[MACE-MPA-0 (machine-learned potential)] MnSe (No. 194), +1.5% biaxial (101̄0) strain at constant perpendicular cell length: lowest zone-center optical phonon frequency (negative if imaginary) = 103.3 cm^-1
[LDA] hcp La, ε_biax = -1.6% in the (0001) plane: lowest zone-center optical phonon frequency (negative if imaginary) = 23.05 cm^-1
[PBE+D3(BJ)] CrF2 (P21/c): lowest zone-center optical phonon frequency (negative if imaginary) = 54.40 cm^-1
[LDA] half-Heusler TiPtGe: lowest zone-center optical phonon frequency (negative if imaginary) = 203.6 cm^-1, average ε∞ = 19.10, static refractive index n(0) averaged over directions = 4.370, linear birefringence (e-ray index minus o-ray index) = 0.000
[PET-OMAD-S+D3(BJ) (machine-learned potential)] Zn₃STe₂ (No. 156): lowest zone-center optical phonon frequency (negative if imaginary) = 35.26 cm^-1
[PBE] GaSe, freestanding sheet, uniaxial strain of -1.5% in the sheet plane, transverse to the shortest primitive vector: lowest zone-center optical phonon frequency (negative if imaginary) = 53.93 cm^-1
[PBE] CaZrAg₂Pb₂ (No. 189): lowest zone-center optical phonon frequency (negative if imaginary) = 13.35 cm^-1
[MACE-MPA-0 (machine-learned potential)] Sr₂TiRuO₆ (No. 123): lowest zone-center optical phonon frequency (negative if imaginary) = 64.52 cm^-1
[PBE] AuHg (No. 194): lowest zone-center optical phonon frequency (negative if imaginary) = 62.13 cm^-1
[PBEsol] α-Zr (No. 194): lowest zone-center optical phonon frequency (negative if imaginary) = 68.97 cm^-1
[PBE] Ag₃NbS₄ (No. 215): lowest zone-center optical phonon frequency (negative if imaginary) = 46.03 cm^-1
[PBEsol] BiSbTe3, sheet: lowest zone-center optical phonon frequency (negative if imaginary) = 42.55 cm^-1